Computed values

| Crystal | Symmetry | Functional | Remark | B$_0$ [GPa] |
|---|---|---|---|---|
| intermetallic CaMg$_5$InGa | #15 | PBEsol | doubtful: the k-mesh, or the interpolation on it, may be too coarse | 38 |